First-principles data

Calculations on the (11-20) surface of Ge5Si in P3m1 (8.1 Å film, hydrogen-capped) with DFT-LDA yield a VBM depth below vacuum of 4.6 eV.